| Compound | Space group | Case | Method | Remark | Heat of formation [eV per atom] |
|---|---|---|---|---|---|
| Nb4W2Ta3 | P-3m1, trigonal | - | vdW-DF-C09 | doubtful: it includes the strain energy of another functional's geometry | -0.02 |
| YInF6 | R-3, rhombohedral | - | DFT-r2SCAN | - | -3.61 |
| IrPTe | Pmn2_1, orthorhombic | - | DFT-HSE06 | doubtful: it includes the strain energy of another functional's geometry | -0.66 |
| ordered Ba0.75Ca0.25S | Pmma, orthorhombic | - | DFT-PBEsol | - | -2.10 |
| MnGe4 | Fmmm, orthorhombic | - | DFT-r2SCAN | - | 0.14 |
| CdPb3Zn4Se8 | P3m1, trigonal | - | DFT-r2SCAN | - | -0.64 |
| LaIrGa2 | Cmcm, orthorhombic | - | optB86b-vdW | doubtful: it includes the strain energy of another functional's geometry | -0.74 |
| Y4BSeS2 | Imma, orthorhombic | Imma configuration, 62% heteroatomic pairs | N12 | doubtful: it includes the strain energy of another functional's geometry | -1.43 |
| Y2ReRu2 | Immm, orthorhombic | - | DFT (LDA) | - | -0.20 |
| TiRe3S4Se4 | P3m1 | - | DFT-r2SCAN | doubtful: it includes the strain energy of another functional's geometry | -0.50 |
| SO2 (sulphur dioxide) | P2_1, monoclinic | - | SevenNet-l3i5+D3(BJ) (machine-learned potential) | doubtful: it relaxed to a cell whose proportions differ from the given one's by over 8% | -1.12 |
| Rb2TiH5 | P4/mmm, tetragonal | - | DFT-PBEsol | - | -0.13 |